compound; case; method; remark; classical (Franck-Condon) emission energy for radiative electron capture at charge +1 [eV]; vertical excitation energy from the VBM to the defect level, initial charge state +1 [eV]
4H-SiC; scandium on the silicon site adjacent to vanadium on the silicon site, both defects at cubic (k) sites of the Si sublattice, net magnetic moment 1 μB at q = +1 and 0 μB at q = 0, not the lowest-energy form but a metastable one at q = 0; DFT-r2SCAN; "one charge would lose its carrier to a band; such energies were too low in their lab check"; 2.43; 0.18